Within PBEsol, CrSi2-type WAl2 is found to have a cell volume per atom of 15.1 Å³ per atom. Within PBEsol, monoclinic Ge6S3Se2Te (space group Cm, No. 8) (+1.2% equibiaxial strain in (001)) is found to have a lattice parameter a of 12.98 Å, a b-axis length of 3.936 Å, a unit-cell edge length c of 11.20 Å, a volumetric mass density of 5.190 g cm⁻³, an avg. NN distance r_NN of 2.578 Å and a shortest S nearest-neighbour distance of 2.463 Å.